formula; symmetry; system; theory; result
monoclinic ordered Si0.5Ge0.5O2; Cc, #9; biaxial ε_∥ = -0.8%, (001) plane; r²SCAN; "energy relative to the unstrained cell 0.423 meV/atom; mean in-plane stress, positive in tension -0.552 GPa"
trigonal Mo3S3Se2Te; P3m1, #156; +0.8% uniaxial deformation along [1-100]; BEEF-vdW; "energy relative to the unstrained cell 0.598 meV/atom; uniaxial stress, positive in tension 1.195 GPa"